Computed values

Crystal, System, Method, Remark, C 1s BE shift referenced to C attached to 3 H and one C in TEMAHf vapor [eV]
"hydroxylated α-cristobalite SiO₂(101) (single silanols, 4.9 OH/nm²)", "C atom (in C12H34HfN4; bonded to 3 H and C; one of 4 alike) of reacted Hf(NEtMe)4 (turned into C12H34HfN4 (with H2 from the slab, on O)), adsorbed at a surface density of 0.61 × 10¹⁴ per cm²", PBEsol ΔSCF on r²SCAN+rVV10 geometries, not checked against measurements; other products may be lower, 0.97